First-principles data

quartz (SiO2) (space group P3221, trigonal), oxygen-phosphorus pair (O_{i}–P_{Si}), net spin 0 μB at charge +1 and 1 μB at charge 0, in a metastable form at charge 0
functional: r²SCAN
remark: one vibration describes it poorly; such values missed their lab check
effective mode energy in charge state +1, one-dimensional +1/0 configuration coordinate: 46 meV
effective mode energy in charge state 0, one-dimensional +1/0 configuration coordinate: 39 meV

hafnon (HfSiO4), copper-for-hafnium substitution, net spin 3 μB at charge 0 and 2 μB at charge -1
functional: r²SCAN
remark: the same atoms are lower as another defect; the spin is unsure; such values missed their lab check
effective mode energy in charge state 0, one-dimensional 0/-1 configuration coordinate: 27 meV
E_rel (q = -1, from the q = 0 geometry): 0.67 eV
Huang–Rhys factor in charge state -1, starting from the geometry of charge state 0: 14
effective mode energy in charge state -1, one-dimensional 0/-1 configuration coordinate: 34 meV
emission bandwidth at 0 K for electron capture by a center of charge 0: 0.49 eV

rhombohedral perovskite LaAlO3, vacancy on the aluminum sublattice, net spin 0 μB at charge -1 and 1 μB at charge -2
functional: r²SCAN
remark: one charge is never the lowest (negative U); the spin is unsure; one vibration describes it poorly; such values missed their lab check
effective mode energy in charge state -1, one-dimensional -1/-2 configuration coordinate: 66 meV
effective mode energy in charge state -2, one-dimensional -1/-2 configuration coordinate: 37 meV

rutile TiO2 (space group P42/mnm), Hg on Ti's site, net spin 0 μB at charge 0 and 1 μB at charge -1, in a metastable form at charge -1
functional: HISS
remark: one charge is never the lowest (negative U); depends on the cell's size; such values missed their lab check
effective mode energy in charge state 0, one-dimensional 0/-1 configuration coordinate: 63 meV
E_rel (q = -1, from the q = 0 geometry): 0.96 eV
Huang–Rhys factor in charge state -1, starting from the geometry of charge state 0: 15
effective mode energy in charge state -1, one-dimensional 0/-1 configuration coordinate: 60 meV

InGaZnO4 (space group P2/m), Li on Zn's site next to Sn on In's site, with its cations ordered, on the In site with 6 O neighbours at a mean 2.19 Å, net spin 2 μB at charge +2 and 1 μB at charge +1
functional: HISS
remark: the pair isn't bound at some charges; such values missed their lab check
effective mode energy in charge state +2, one-dimensional +2/+1 configuration coordinate: 31 meV
E_rel (q = +1, from the q = +2 geometry): 1.42 eV
Huang–Rhys factor in charge state +1, starting from the geometry of charge state +2: 37
effective mode energy in charge state +1, one-dimensional +2/+1 configuration coordinate: 34 meV
emission bandwidth at 0 K for electron capture by a center of charge +2: 0.56 eV

HfZrO4 (space group Pc, monoclinic), hydrogen-magnesium pair (H_{i}–Mg_{Hf}), net spin 1 μB at charge +2 and 0 μB at charge +1, in a metastable form at charge +1
functional: HSE
remark: such values missed their lab check
effective mode energy in charge state +2, one-dimensional +2/+1 configuration coordinate: 30 meV
E_rel (q = +1, from the q = +2 geometry): 1.37 eV
Huang–Rhys factor in charge state +1, starting from the geometry of charge state +2: 36
effective mode energy in charge state +1, one-dimensional +2/+1 configuration coordinate: 33 meV
emission bandwidth at 0 K for electron capture by a center of charge +2: 0.56 eV

α-Al2O3 (space group R-3c), Be on Al's site, net spin 3 μB at charge +2 and 2 μB at charge +1
functional: r²SCAN
remark: the spin is unsure; one charge would lose its carrier to a band; such values missed their lab check
effective mode energy in charge state +2, one-dimensional +2/+1 configuration coordinate: 46 meV
E_rel (q = +1, from the q = +2 geometry): 0.64 eV
Huang–Rhys factor in charge state +1, starting from the geometry of charge state +2: 8.8
effective mode energy in charge state +1, one-dimensional +2/+1 configuration coordinate: 47 meV
emission bandwidth at 0 K for electron capture by a center of charge +2: 0.54 eV

sphalerite (ZnS), nitrogen-for-sulfur substitution, net spin 1 μB at charge 0 and 0 μB at charge -1
functional: r²SCAN
remark: one vibration describes it poorly; one charge would lose its carrier to a band; such values missed their lab check
effective mode energy in charge state 0, one-dimensional 0/-1 configuration coordinate: 7 meV
Huang–Rhys factor in charge state -1, starting from the geometry of charge state 0: 42
effective mode energy in charge state -1, one-dimensional 0/-1 configuration coordinate: 37 meV
emission bandwidth at 0 K for electron capture by a center of charge 0: 0.38 eV

GaN, fluorine-lithium pair (F_{i}–Li_{Ga}), net spin 0 μB at charge +1 and 1 μB at charge 0
functional: HSE
remark: the same atoms are lower as another defect; the spin is unsure; may be a broken-symmetry spin state; such values missed their lab check
effective mode energy in charge state +1, one-dimensional +1/0 configuration coordinate: 28 meV
E_rel (q = 0, from the q = +1 geometry): 0.77 eV
Huang–Rhys factor in charge state 0, starting from the geometry of charge state +1: 22
effective mode energy in charge state 0, one-dimensional +1/0 configuration coordinate: 31 meV

m-HfO2, silicon-niobium pair (Si_{Hf}–Nb_{Hf}), net spin 1 μB at charge +2 and 0 μB at charge +1
functional: DD-r2SCAN
remark: the same atoms are lower as another defect; such values missed their lab check
effective mode energy in charge state +2, one-dimensional +2/+1 configuration coordinate: 29 meV
E_rel (q = +1, from the q = +2 geometry): 1.51 eV
Huang–Rhys factor in charge state +1, starting from the geometry of charge state +2: 42
effective mode energy in charge state +1, one-dimensional +2/+1 configuration coordinate: 32 meV
emission bandwidth at 0 K for electron capture by a center of charge +2: 0.60 eV

GaAs, oxygen-for-arsenic substitution, net spin 1 μB at charge 0 and 0 μB at charge -1
functional: DD-r2SCAN
remark: one charge is never the lowest (negative U); one vibration describes it poorly; such values missed their lab check
effective mode energy in charge state 0, one-dimensional 0/-1 configuration coordinate: 14 meV
Huang–Rhys factor in charge state -1, starting from the geometry of charge state 0: 28
effective mode energy in charge state -1, one-dimensional 0/-1 configuration coordinate: 18 meV

ZnSe, arsenic-for-selenium substitution, net spin 0 μB at charge +1 and 1 μB at charge 0
functional: DD-r2SCAN
remark: one vibration describes it poorly; such values missed their lab check
effective mode energy in charge state +1, one-dimensional +1/0 configuration coordinate: 18 meV
Huang–Rhys factor in charge state 0, starting from the geometry of charge state +1: 130
effective mode energy in charge state 0, one-dimensional +1/0 configuration coordinate: 18 meV